Calculated properties

AlN (P63mc), N PKA, one trajectory in a 192-atom wurtzite supercell at 0 K, primary knock-on atom bound to 4 Al and given 74 eV of kinetic energy, impulse approx. 3° from [0001] and 69° from aiming at a bonded neighbour, launch line offset 0.2 Å from the Al atom 3.1 Å ahead by RPBE on r2SCAN geometries (remark: not checked against measurements) -> energy stored in the relaxed damage 9.16 eV
ordered Si0.5Ge0.5 (F-43m), Si PKA, single 15.7 eV recoil event, 4 Ge nearest neighbours, 144-atom supercell at 0 K, initial velocity ~3° from [111] and 3° from the vector to one of those neighbours, aimed to miss the Ge atom 2.4 Å ahead by 0.1 Å by r2SCAN (remark: not checked against measurements) -> energy stored in the relaxed damage 6.92 eV
Si2N2O, recoiling O atom, sinoite structure, axes c < b < a, bonded to 2 Si, 200-atom cell at 0 K, kicked along [-0.25 0.08 -1], 75° from pointing at a bonded neighbour, on a line that passes 0.5 Å from the Si atom 4.8 Å ahead, one trajectory after a recoil of 10.9 eV by RPBE on r2SCAN geometries (remark: not checked against measurements) -> energy stored in the relaxed damage 6.41 eV
HfO2, recoiling Hf atom, monoclinic baddeleyite structure, axes a < b < c, β = 99°, bonded to 7 O, 192-atom cell at 0 K, kicked along [1 0.27 -0.19], 39° from pointing at a bonded neighbour, on a line that passes 0.9 Å from the O atom 4.3 Å ahead by r2SCAN molecular dynamics (remark: not checked against measurements) -> energy stored in the relaxed damage (after a recoil of 11.9 eV) 2.84 eV